First-principles data

Y4AsSb2Se [Imma], Imma order with 62% unlike pairs by v2-sregTM -> calculated band gap 0.00 eV
rhombohedral PbBiSbB2O7 [R3] by r2SCAN -> calculated band gap 2.29 eV
hexagonal Co3Si (cobalt silicide) [P6_3/mmc], -3% uniaxial strain along [1-100] by r2SCAN+rVV10 -> calculated band gap 0.00 eV; vs measured: unstrained Co3Si (phase not stated): band gap 0 eV (metallic, no gap)
rhombohedral La4Ag2PbGa intermetallic [R-3m] by MS0 -> calculated band gap 0.00 eV
tetragonal Zr4TiMg5 intermetallic [P4/mmm], -1% biaxial strain in the (001) plane by HSE06 -> calculated band gap 0.00 eV
orthorhombic Sn8Se5STe2 [F222] by LDA -> calculated band gap 0.00 eV
triclinic C3H3N7O3 [P-1] by HSE06+D3 -> calculated band gap 4.43 eV
tetragonal HfNi2Si2 (hafnium nickel silicide) [I4/mmm], -1% uniaxial strain along [110] by r2SCAN -> calculated band gap 0.00 eV
monoclinic ZnAl2SnN4 (zinc aluminum tin nitride) [Pm] by HSEsol -> calculated band gap 2.05 eV
tetragonal K2MnCl4Br2 [I4/mmm], +2.4% uniaxial strain along [001], other dimensions held by evGW0@r2SCAN -> calculated band gap 3.31 eV
C12H14N4O6Cd [P-1] by DD-r2SCANH -> calculated band gap 5.94 eV
LuCuSn2 [P4/nmm] by HSE06 -> calculated band gap 0.00 eV